crystal; symmetry; system; functional; remark; substitution energy E_sub [eV]
La2MgSi3Zn4; C222, #21; Al(Zn) (site 1 of 3), on 1 of 12 sublattice sites; PET-OMAD-S (machine-learned potential); -; 0.19
BiIn2Ni8; P4/mmm, #123; Au(Ni) (site 2 of 3), on 1 of 32 sublattice sites; MACE-MPA-0 (machine-learned potential); -; 0.17
Ge5Te6; C2/m; Sb substituting for Ge (site 1 of 3), 1 in 15; LDA; doubtful: it includes the strain energy of another functional's geometry; -0.03
C15 NbCr2; Fd-3m; Bi substituting for Cr, 1 in 16; r²SCAN+rVV10; doubtful: it includes the strain energy of another functional's geometry; 1.37
Pb5S2Se2Te; Cm, #8; In(Pb) (next to 3 S and 3 Se), on 1 of 15 sublattice sites; HSE06; -; 0.74
Mg3O4Zn; C2/c, #15; Li(Mg) (site 2 of 2), on 1 of 12 sublattice sites; PBEsol; doubtful; 3.00
CoGaMnRu; F-43m, #216; Sn(Ga), on 1 of 8 sublattice sites; PBEsol; -; 0.79
CsOS2V2; P4/mmm, #123; Fe(V), on 1 of 8 sublattice sites; r²SCAN+rVV10; doubtful: it includes the strain energy of another functional's geometry; 2.01